Calculated properties

| Compound | Symmetry | Case | Functional | Remark | Result |
|---|---|---|---|---|---|
| In2Sc6N | Fm-3m | (111) in-plane biaxial strain of +1.5% | PET-OMat-S (machine-learned potential) | - | strain-induced change in total energy 4.915 meV atom⁻¹; direction-averaged in-plane stress σ_ip (positive for tension) 2.475 GPa |
| Ba3SSe2 | Immm | +1.5% [001]/[100] shear strain | PET-OMAD-S (machine-learned potential) | - | strain-induced change in total energy 0.912 meV atom⁻¹; shearing stress (τ) 0.578 GPa |
| Ge6Si5C3 | Cm | +2% uniaxial deformation along [001] | SevenNet-0 (machine-learned potential) | doubtful: it relaxed to a cell whose proportions differ from the given one's by over 8% | strain-induced change in total energy 1.580 meV atom⁻¹; longitudinal stress in uniaxial tension (+) or compression (−) 1.532 GPa |
| SrZnBiF | P4/nmm | +1.5% biaxial strain in the (001) plane, other dimensions held | SevenNet-l3i5 (machine-learned potential) | - | strain-induced change in total energy 3.393 meV atom⁻¹; direction-averaged in-plane stress σ_ip (positive for tension) 1.453 GPa |
| CO2-III | Cmce | +1.5% biaxial strain in the (010) plane | PBEsol+D3 | doubtful: the cell isn't fully relaxed | strain-induced change in total energy 0.407 meV atom⁻¹; direction-averaged in-plane stress σ_ip (positive for tension) 0.211 GPa |
| ZrHf3CN2 | R3m | +4.5% uniaxial deformation along [11-20] | PET-OMAD-S (machine-learned potential) | - | strain-induced change in total energy 23.59 meV atom⁻¹; longitudinal stress in uniaxial tension (+) or compression (−) 12.30 GPa |
| Ta4Pt5Pd | P4/mmm | +1.5% uniaxial strain along [100] | PBEsol | doubtful | strain-induced change in total energy 3.538 meV atom⁻¹ |
| Al2Ga2N3P | Cm | +2% uniaxial deformation along [001] | PET-OMat-S (machine-learned potential) | - | strain-induced change in total energy 2.857 meV atom⁻¹; longitudinal stress in uniaxial tension (+) or compression (−) 3.467 GPa |
| Ga3InP2Sb2 | Cmm2 | +3% uniaxial deformation along [100] | PBEsol | - | strain-induced change in total energy 5.356 meV atom⁻¹; longitudinal stress in uniaxial tension (+) or compression (−) 2.054 GPa |
| Cr2S3Se | P3m1 | (0001) in-plane biaxial strain of +0.5% | r²SCAN+rVV10 | - | strain-induced change in total energy 0.629 meV atom⁻¹; direction-averaged in-plane stress σ_ip (positive for tension) 1.222 GPa |
| Fe2Mn | Fmmm | +1.6% biaxial strain in (001), no Poisson relaxation | MEAM (force field) | - | strain-induced change in total energy 7.005 meV atom⁻¹; direction-averaged in-plane stress σ_ip (positive for tension) 5.647 GPa |
| Ag13In3 | Amm2 | +2% uniaxial strain along [100] | MACE-MPA-0 (machine-learned potential) | - | strain-induced change in total energy 0.741 meV atom⁻¹; longitudinal stress in uniaxial tension (+) or compression (−) 0.661 GPa |
| In2Ga3As3Sb2 | R3m | -0.75% uniaxial strain along [0001] | PET-OMat-S+D3(BJ) (machine-learned potential) | - | strain-induced change in total energy 0.386 meV atom⁻¹; longitudinal stress in uniaxial tension (+) or compression (−) -0.621 GPa |
| Chevrel-phase Mo3Te4 | - | (11-20) in-plane biaxial strain of -1.6% | HSE06 | - | strain-induced change in total energy 1.801 meV atom⁻¹; direction-averaged in-plane stress σ_ip (positive for tension) -0.859 GPa |
| BiAuCs2 | Cmcm | +3% biaxial strain in (100), no Poisson relaxation | r2SCAN | - | strain-induced change in total energy 7.437 meV atom⁻¹; direction-averaged in-plane stress σ_ip (positive for tension) 0.865 GPa |
| L12 Pt3Ti | Pm-3m | -1% uniaxial deformation along [110] | MEAM (force field) | - | strain-induced change in total energy 1.148 meV atom⁻¹; longitudinal stress in uniaxial tension (+) or compression (−) -2.441 GPa |
| double perovskite NbAlSr2O6 | - | (001) in-plane biaxial strain of +1.5% | PET-OMat-S (machine-learned potential) | - | strain-induced change in total energy 4.933 meV atom⁻¹; direction-averaged in-plane stress σ_ip (positive for tension) 4.199 GPa |
| Bi4Cu2Mg2Ba3 | P-3m1 | (0001) in-plane biaxial strain of -1% | r2SCAN | - | strain-induced change in total energy 2.119 meV atom⁻¹; direction-averaged in-plane stress σ_ip (positive for tension) -0.966 GPa |
| D03 GaMn3 | - | (111) in-plane biaxial strain of +2% | LDA | - | strain-induced change in total energy 10.94 meV atom⁻¹; direction-averaged in-plane stress σ_ip (positive for tension) 7.979 GPa |
| LaRu4Sb12 | Im-3 | +0.75% uniaxial strain along [001] | PET-OMAD-S (machine-learned potential) | - | strain-induced change in total energy 0.648 meV atom⁻¹; longitudinal stress in uniaxial tension (+) or compression (−) 1.155 GPa |
| AgSe2O5 | C2/c | -3% biaxial strain in the (001) plane | rev-vdW-DF2 | - | strain-induced change in total energy 6.123 meV atom⁻¹; direction-averaged in-plane stress σ_ip (positive for tension) -2.060 GPa |
| Hf3Zr3GaBi2 | P-62m | +4.5% biaxial strain in the (11-20) plane, other dimensions held | r2SCAN | doubtful | strain-induced change in total energy 62.04 meV atom⁻¹ |
| Ni2YbAs2 | I4/mmm | (100) in-plane biaxial strain of +2% | r2SCAN | - | strain-induced change in total energy 8.133 meV atom⁻¹; direction-averaged in-plane stress σ_ip (positive for tension) 3.923 GPa |
| delafossite InCuO2 | - | -1.5% uniaxial deformation along [1-100] | r2SCAN | - | strain-induced change in total energy 1.482 meV atom⁻¹; longitudinal stress in uniaxial tension (+) or compression (−) -2.102 GPa |